First-principles data

crystal & space group & case & method & remark & result \\
\hline
InGaAlAs3 & I4mm & - & vdW-DF-cx & doubtful: it includes the strain energy of another functional's geometry & enthalpy of formation -0.11 eV/atom \\
lanthanum arsenate & I41/amd & -2% biaxial strain in the (001) plane & r2SCAN & - & volume per atom 14.6 Å³ per atom \\
MgCd3S3Se & Pmmm & -0.75% biaxial strain in the (100) plane & BEEF-vdW & - & strain-induced change in total energy 1.184 meV atom⁻¹; avg. in-plane stress (+ = tension) -0.933 GPa \\
NbCr5Mo6 & Immm & - & PBEsol & - & volume per atom 13.8 Å³ per atom \\
PdAu2 & C2/m & -1.2% uniaxial strain along [010] & MACE-MPA-0 (machine-learned potential) & - & strain-induced change in total energy 0.492 meV atom⁻¹; uniaxial normal stress (compression negative) -0.751 GPa \\
Ca5S4Se & C2/m & - & r2SCAN+rVV10 & - & calculated energy band gap 2.63 eV \\
Rb3RuH6 & Fm-3m & at 3 GPa & PBEsol+SOC & - & net magnetic moment μ 0.09 Bohr magnetons per atom \\
BaAs & P-6m2 & on the lattice of BaSb & PBE0 & - & calculated minimum direct band gap 1.784 eV \\